- Ba2MgBi2 (No. 36): r2SCAN + SOC valence spin splitting 21 meV, valence spin splitting coefficient α 0.74 eV Å, conduction spin splitting 18 meV, conduction spin splitting coefficient α 0.69 eV Å